reaction Al(CH3CH(CH2)CH3)3* → Al(CH3CH(CH2)CH3)2* + CH3CH(CH2)CH3* on Al-terminated θ-CuAl2(001) precovered with 1.6 CH3CH(CH2)CH3 per nm², 1.83 nm² cell by r2SCAN+rVV10//rev-vdW-DF2 (remark: the same calculation in rev-vdW-DF2 missed its lab check on clean surfaces' barriers; the layer rearranges into a lower form than its reference; an adsorbed state may be short-lived; it may split as it lands; counts from the reactant's rearranged layer; the top may be too high, as its layer is in a higher form than the reactant's; no saddle, as the path falls straight to the products) -> energy of the highest point on the proposed path relative to the adsorbed reactant 0.22 eV
ScCl$_{2}$* → ScCl* + Cl* on the Sc/Si-terminated ScSi(010) surface (lattice constants c < a < b) by rev-vdW-DF2 (remark: this method missed its lab check; the program warned about an electronic state; no saddle was found on the path) -> energy of the highest point on the proposed path relative to the adsorbed reactant 0.93 eV
reaction Co(CO)4* → Co(CO)3* + CO* on Si-terminated CoSi2(111) precovered with 3.6 CO per nm², 1.12 nm² cell by r2SCAN+rVV10//rev-vdW-DF2 (remark: the same calculation in rev-vdW-DF2 missed its lab check on clean surfaces' barriers; the barrier may be far too high, as the top wasn't joined to the reactant; no saddle, as the path falls straight to the products) -> energy of the highest point on the proposed path relative to the adsorbed reactant 0.39 eV, highest energy on the proposed pathway, relative to the vapour-phase reactant -1.49 eV
reaction HI* → H* + I* on Ni/Si-terminated NiSi(010) (axes b < a < c) by r2SCAN+rVV10//rev-vdW-DF2 (remark: the same calculation in rev-vdW-DF2 missed its lab check; no saddle was found on the path) -> energy of the highest point on the proposed path relative to the adsorbed reactant 0.05 eV, highest energy on the proposed pathway, relative to the vapour-phase reactant -0.42 eV
reaction Co(tmeda)(C2H5)Cl* → Co(tmeda)Cl* + C2H5* on Al/Co-terminated CoAl(110), tmeda: tetramethylethylenediamine by rev-vdW-DF2 (remark: this method missed its lab check; the program warned about an electronic state; a lower path, on which other bonds change too, may exist; no saddle, as the path falls straight to the products) -> energy of the highest point on the proposed path relative to the adsorbed reactant 0.38 eV
the reaction ScCp3* → ScCp2* + (Cp)* on Al/Sc-terminated Al3Sc(111) by rev-vdW-DF2 (remark: this method missed its lab check; no saddle, as the path falls straight to the products) -> energy of the highest point on the proposed path relative to the adsorbed reactant 0.06 eV, highest energy on the proposed pathway, relative to the vapour-phase reactant -1.41 eV
transfer of one CH$_{3}$C(CH$_{2}$)CH$_{3}$ ligand from adsorbed Ir(CH$_{3}$C(CH$_{2}$)CH$_{3}$)(CO)$_{3}$ onto the Al/Ir-terminated IrAl(110) surface to leave adsorbed Ir(CO)$_{3}$ by optB88-vdW//rev-vdW-DF2 (remark: the same calculation in rev-vdW-DF2 missed its lab check; no saddle, and the path may rise further) -> energy of the highest point on the proposed path relative to the adsorbed reactant 0.10 eV
Pt(CH$_{3}$)$_{2}$* → Pt(CH$_{3}$)* + CH$_{3}$* on Pt(111) by optB88-vdW//rev-vdW-DF2 (remark: the same calculation in rev-vdW-DF2 missed its lab check; no saddle, as the path falls straight to the products) -> energy of the highest point on the proposed path relative to the adsorbed reactant 0.45 eV